Calculated properties

According to r2SCAN+rVV10, a Si atom (in a molecule with no bond to the surface; bonded to 4 O) of intact adsorbed Si(OEt)4 on hydroxylated (0001) surface of α-Al₂O₃ with a bridging OH density of 15.3 nm⁻² (at a coverage of 0.73/nm²) has a length of the shortest silicon–oxygen bond of 1.62 angstrom, a maximum bond distance r_max(Si–O) of 1.63 angstrom and a height h above the top non-H atom of the adsorbate-free slab of 3.4 angstrom.